Simulation summary

formula; system; method; remark; result
interstitial-type H defect near the boundary of non-crystalline HfO2 on non-crystalline SiO2; site in a-SiO2 at 0.4 Å from interface no. 2, bound to 1 O in the +1 state and to 1 Si in the -1 state; HSE06; "one site in one model; a metastable level; the H stays a proton, with its electrons on the stack's own atoms; this method missed its lab check"; "defect level (+1/0) above EV of a-HfO2 5.10 eV; (+1/0) charge transition level below the CBM of amorphous HfO2 0.46 eV; defect level (+1/0) above EV of a-SiO2 5.56 eV; (+1/0) charge transition level below the CBM of amorphous SiO2 1.91 eV"
interstitial H near the interface of amorphous HfO2 on amorphous Al2O3; 2.3 Å into the amorphous HfO2 from interface 2, bonded to 1 O at charge +1, bonded to 2 Hf at charge -1; TASK; "one site in one model; a metastable level in HSE06; the H stays a proton, with its electrons on the stack's own atoms; the same calculation in HSE06 missed its lab check"; defect level (+1/0) above EV of a-HfO2 4.57 eV